Computed values

| Compound | Symmetry | Case | Method | Remark | Calculated E_g [eV] |
|---|---|---|---|---|---|
| Hf2WPd | P4/mmm | +3% uniaxial strain along [110] | LDA | - | 0.00 |
| PtRh2Cu3 | P3m1, No. 156 | same cell size and shape as Ru3Rh2Pt | PBEsol | - | 0.00 |
| PtZrS3Te | P3m1, No. 156 | (0001) biaxial strain, ε_∥ = +1%, ε_⊥ = 0 | LDA (VWN) | doubtful: the gap is so narrow that the bands may be crossed or inverted | 0.12 |
| Ga4InPAs4 | R3m, No. 160 | - | optB88-vdW | - | 0.00 |
| Mo6Ta | R-3m, No. 166 | (0001) biaxial strain, ε_∥ = +2%, ε_⊥ = 0 | HSE06 | - | 0.00 |
| Nd3SnN | Pm-3m | - | HISS | - | 0.00 |
| AlMo5 | Cmmm, No. 65 | - | r²SCAN+SOC | - | 0.00 |
| Al4NP2As | Pmm2, No. 25 | uniaxial strain ε = +0.5% along [001] | HISS+SOC | - | 1.83 |
| Ir7NiTa4 | C2/m, No. 12 | +2% biaxial strain parallel to (001) | PBEsol | - | 0.00 |
| InAl4P4As | R3m | -2% uniaxial strain along [1-100] | DD-RSH-CAM+SOC | - | 1.76 |
| ordered Ba0.5Ca0.5F | R-3m, No. 166 | - | LDA | - | 0.00 |
| InCuAu4 | P3m1, No. 156 | - | HSE06 | - | 0.00 |